First-principles data

When wolframite-type GaTaO4 (P2/c) is calculated with HSE06, the ΔH_f is -2.53 eV atom⁻¹.

When tetragonal Mg₂SnSiP₄ (I4̄) is calculated with PBEsol, the ΔH_f is -0.35 eV atom⁻¹.